LAK on r2SCAN geometries run on carbon-doped InP (F-43m) with a dopant concentration of 7.3×10²⁰ atoms/cm³ (3.7% of the phosphorus replaced), periodic array of neutral dopants, at the undoped r2SCAN+rVV10 lattice, no spin-orbit coupling (remark: not checked against measurements) finished: shift of the valence band edge on doping (aligned at the host's cores) = 0.058 eV, spectral weight kept by the valence band edge = 98 %, share of the valence band edge on C = 3.6 %, shift of the conduction band edge on doping (aligned at the host's cores) = -0.120 eV, spectral weight kept by the conduction band edge = 90 %, share of the conduction band edge on C = 4.3 %
PBEsol ΔSCF on r2SCAN+rVV10 geometries run on a-HfO2 (6.7 OH/nm²), N atom (bonded to 2 C and Sn; accepting an H bond from O) of intact adsorbed Sn(NMe2)4, coverage 0.84 per nm² (remark: not checked against measurements; one small patch, and a learned potential made the glass; at best metastable, as a reacted form is lower; a bond of the surface opens) finished: core-level N 1s binding-energy shift (relative to N bonded to 2 C and Sn in gaseous Sn(NMe2)4) = -0.25 eV
LAK on r2SCAN geometries run on amorphous In-Ga-O with In:Ga = 3:1, In atom (with a share of the trapped electrons; neighbours O at 2.12, 2.22, 2.24, 2.27 and 2.61 Å; nearest metal In at 2.79 Å; 5.37 Å from the defect) at an O vacancy holding one H (charge -1; as H on metal; the missing O was bonded to 3 In and 1 Ga; nearest metals Ga at 1.6 Å, In at 2.3 Å, In at 2.6 Å, In at 3.0 Å and In at 3.6 Å) (remark: such values missed their lab check, which had only other elements; a learned potential made the glass; it may ionize in a larger cell; metals trap two of the electrons, and in HSE06 such forms are almost never as stable as charge +1) finished: quadrupole coupling C_Q of ¹¹⁵In = -150 MHz, field-gradient asymmetry η = 0.63
harmonic transition-state theory on RPBE//rev-vdW-DF2 run on adsorbed NH3 + adsorbed F → adsorbed NH2 + adsorbed HF on Al-terminated Al3Ta(110) finished: log10 of the backward rate constant in s⁻¹ (300 °C, per site at unit coverages) = 8.7